SiGe (space group P-6m2), Fe substituting for Si, 1 in 18 by DFT (PBE) => theoretical gap between filled and empty levels 0.000 eV
BaAl4, (100) film, about 9 Å thick, with Pb for the outermost Al by r2SCAN+D3(BJ) => theoretical band gap 0.00 eV
trigonal NbGeCSi(11-20) surface (space group P3m1), 5.5 Å thick film by PW91 (remark: doubtful) => density of states within about 0.2 eV of the Fermi level 0.348 states/eV per atom
trigonal ordered Cd0.5Zn0.5Te(11-20) surface (space group P3m1), 8.8 Å thick film by DFT (r2SCAN) => electron affinity 3.41 eV
cubic Fe7Co (space group Im-3m), nickel dopant on a cobalt site (Ni_Co), substituted fraction x = 1/4 by DFT (PBE) => density of states within about 0.4 eV of the Fermi level 0.817 states/eV per atom, spin polarisation near the Fermi level 2.08 %, net spin moment of the cell 73.68 μB, largest spin moment on one atom 2.491 μB
VSe2 (space group P-3m1) by PBE+D3(BJ) => volume 18.8 Å³/atom
orthorhombic NiCu3(110) surface (space group Pmmm), 4.1 Å thick film by DFT (PBEsol) (remark: doubtful: it includes the strain energy of another functional's geometry) => surface energy 2.23 J/m2
alpha-cobalt(10-10) surface (space group P63/mmc), 6.4 Å thick film by RPBE => density of states within about 0.2 eV of the Fermi level 0.928 states/eV per atom, spin polarisation near the Fermi level -70.32 %, largest spin moment on one atom 1.791 μB